Calculated properties

1. MgCdTe2 (space group P-4m2): PBE+D3(BJ) mean atomic volume 33.8 Å³ per atom